monoclinic Ge8 Pb3 Sn1 in #8 | r2SCAN meta-GGA | isotropic aggregate VS: 1.771 km/s | ΘD (elastic): 194.5 K